Computed values

According to DFT-r2SCAN, a neutral hafnium-site vacancy (site 1 of 2) in Hf₄ZnC₂Sb (P-6m2, no. 187) (32-atom supercell, referenced to the pure elements) has an E_f of 3.48 eV.
At the DFT-PBEsol level, a neutral Hf vacancy in La2HfO5 (Cmcm) (48-atom cell, from the pure elements) shows an E_f of 17.06 eV.
At the SevenNet-0 (machine-learned potential) level, a neutral barium interstitial in Ba₃Ti₂InO₉ (P-3m1, no. 164) (30-atom supercell, referenced to the pure elements) shows an E_f of 2.25 eV.
According to DFT-PBEsol, a neutral oxygen-site vacancy (site 1 of 4) in HCuTlSO₅ (P2₁/m, no. 11) (36-atom supercell, referenced to the pure elements) (remark: doubtful: two programs disagree under PBEsol) has an E_f of 3.17 eV.